DFT results

low-density a-InGaZnO4 (ρ = 5.53 g/cm³), O atom (neighbours Zn at 1.98 Å (which has 4 O), Zn at 2.04 Å (3 O), In at 2.13 Å (4 O), In at 2.28 Å (5 O); 3.39 Å from the defect) at an O vacancy (charge +1; the missing O was bonded to 1 Ga and 2 Zn; nearest metals Ga at 1.6 Å, Zn at 1.9 Å, Ga at 3.0 Å, Zn at 3.2 Å and Ga at 3.7 Å) by r2SCAN (remark: a learned potential made the glass; this form is never the stable one in HSE06) -> atomic s spin population ρs in the PAW sphere 0.006 electrons, atomic p spin population (PAW sphere) 0.052 electrons